Simulation summary

crystal & system & functional & remark & result \\
\hline
fluorinated TiO$_{2}$ anatase (101) carrying 5.2 atop and 5.2 bridging F per square nanometre, after each of 2.6 O per square nanometre was replaced by 2 F & A = 1.16 nm² per surface cell & r2SCAN+rVV10 & a rebuilt layer, which a real surface needn't reach & mean Bader charge before the modification, lifted surface Ti bonded to 3 F of the added atoms 2.38 e; final mean Bader charge on lifted surface Ti with 3 bonds to added F 2.48 e; mean length of the intact back bonds to F before the modification (lifted surface Ti bonded to 3 F of the added atoms) 1.977 Å; mean length of the intact back bonds to F after the modification (lifted surface Ti bonded to 3 F of the added atoms) 2.170 Å \\
(111) BaF$_{2}$ & reaction Ba* + 2 F* + C2H6(g) → Ba vacancy + BaF(C2H5)(g) + HF(g) at a top Ba atom (originally bonded to 7 F), A = 1.48 nm² per surface cell & RPBE//r2SCAN+rVV10 & r2SCAN+rVV10 missed its lab check on which materials etch & overall reaction energy per atom removed 7.20 eV \\
Y-doped ferroelectric orthorhombic HfO$_{2}$ (Pca2_1) with 12.5% of the cations substituted, the dopants clustered on neighboring sites and charge-compensating vacancies on 3.12% of the O sites & unstressed, Hf$_{28}$Y$_{4}$O$_{62}$ simulation cell, polarization switching of 32 f.u. along the lowest unconstrained path identified & HSE06 on r2SCAN+rVV10 geometries & - & theoretical VBM–CBM gap (at the transition state) 5.72 eV \\
c-Si & Te$_{Si}$–Bi$_{Si}$ center, total magnetic moment 0 μB for q = +1 and 1 μB for q = 0 & DD-r2SCAN & it has rearranged away from the named sites; such values missed their lab check & vertical emission energy for radiative capture of an electron by the defect in charge state +1 0.12 eV; vertical optical ionization energy, electron to the conduction band, initial charge state 0 0.20 eV; vertical photoluminescence energy for hole capture at charge 0 0.95 eV; optical ionization energy (vertical) for hole detrapping from charge +1 1.03 eV \\
one H atom on free-standing graphene with a six-atom hole (one ring) whose 6 rim atoms each carry one H & - & r2SCAN+rVV10 & barely checked against measurements & energy released on binding the free atom at its most stable site 2.03 eV; deepest-site binding energy relative to ½ H$_{2}$ (negative if favourable) 0.29 eV; deepest-site energy with respect to the adsorbed atom on the undefected layer -1.18 eV \\
a-In–Ga–Zn–O with cation ratio In:Ga:Zn = 3:1:1 & O atom (bonded to 3 In and 1 Zn; 3.11 Å from the defect) at an O vacancy (charge +2; the missing O was bonded to 2 In and 1 Ga; nearest metals Ga at 1.8 Å, In at 2.0 Å, In at 2.5 Å, In at 3.4 Å and Zn at 3.5 Å) & r²SCAN & such values missed their lab check; a learned potential made the glass; includes a lasting rearrangement of the glass & NQCC C_Q for ¹⁷O 2.01 MHz; asymmetry parameter η of the electric field gradient tensor 0.55 \\
attack of aqueous F⁻, accompanied by NH$_{4}$⁺, on SiGe (modeled by the SiH$_{2}$(OH)-GeH$_{3}$ cluster) with rupture of the Si–Ge bond & 3 extra explicit H2O, [preassociated etchant] = 1 M, associative mechanism & ωB97M-V/C-PCM//B3LYP-D4 & this method missed its lab check; the change with temperature is unreliable; ωB97M-V's barriers for Ge and SiGe are far above those from measured etch rates & log10(k$_{Eyring}$/s⁻¹) per bond at 80 °C with 1 mol/L pre-associated etchant 5.6 \\
amorphous In-Zn oxide (In:Zn = 2:1) & O atom (neighbours Zn at 2.01 Å (which has 4 O), In at 2.11 Å (5 O), In at 2.20 Å (5 O), In at 2.32 Å (4 O); 3.29 Å from the defect) at an O vacancy (charge 0; the missing O was bonded to 3 In; nearest metals In at 1.4 Å, In at 2.1 Å, In at 2.4 Å, In at 3.3 Å and In at 3.3 Å), 1 eV broadening, energy scale calibrated to ZnO's measured peak & LAK with a full core hole on r2SCAN geometries & such values missed their lab check; a learned potential made the glass & O K-edge XANES onset energy at σ = 0.25 Mb 531.54 eV; center of mass of the O K-edge XAS spectrum between 528 and 548 eV 538.02 eV; energy of the 1st of 2 peaks in the oxygen K-edge X-ray absorption spectrum 533.0 eV; O K-edge XAS peak position (peak 2 of 2) 535.1 eV \\
m-HfO$_{2}$($\bar{1}$11) (bare, then O exchanged for 2 Br, 0.8/nm²) & recoil ejection of HfBr2 from the surface, outward-normal kick to the whole HfBr$_{2}$ group incl. shared ligands, 5 Hf-O and 3 Br-Hf bonds to the surface, Hf 1.98 Å below the highest atom, 1.31 nm² cell, 0 K & r²SCAN & - & mean Hf-O bond length between it and the substrate before the kick 2.12 Å; mean Br-Hf bond length between it and the substrate before the kick 2.99 Å; mean d_Hf-Br within the group before the kick 2.91 Å; sum of Bader charges over the group's atoms prior to recoil 1.26 e; initial Bader charge of the Hf recoil atom 2.58 e; pre-recoil average Bader net charge of the hafnium atoms bonded to it 2.59 e \\
bixbyite Y$_{2}$O$_{3}$ & O$_{i}$–Hf$_{Y}$ center, lowest formation energy configuration for each q & r²SCAN & not checked against measurements & (+1/-1) CTL above the VBM 1.01 eV; pressure coefficient of ε(+1/-1) − E$_{V}$ 1 meV/GPa; pressure coefficient of the energy separation from the (+1/-1) level up to the CBM 27 meV/GPa \\
Ge(110), with one H on each top Ge atom & etch step (*Ge)(*GeH)2Ge• + HF(g) → (*Ge)(*GeH)2GeF + H(g) (the dangling bond taking F from HF), 1.36 nm² cell & r2SCAN+rVV10 & not checked against measurements & reaction energy ΔE = E(separated products) − E(separated reactants) 1.06 eV \\
a-In–Ga–Zn–O with cation ratio In:Ga:Zn = 1:4:1 & In atom (with a share of the trapped electrons; neighbours O at 2.23, 2.24, 2.28, 2.36 and 2.45 Å; nearest metal Zn at 2.61 Å; 3.31 Å from the defect) at interstitial H (charge -1; as a hydroxyl; nearest metals Ga at 2.3 Å, Ga at 2.5 Å, Ga at 2.5 Å, Ga at 2.9 Å and In at 3.3 Å) & r2SCAN ΔSCF & not checked against measurements; a learned potential made the glass; metals trap two of the electrons, and in HSE06 such forms are almost never as stable as charge +1; includes a lasting rearrangement of the glass; without the cell's charged background, about 0.2 eV higher per unit of positive charge & XPS chemical shift ΔE$_{b}$ of the In 3d level relative to its mean in the defect-free film -0.74 eV \\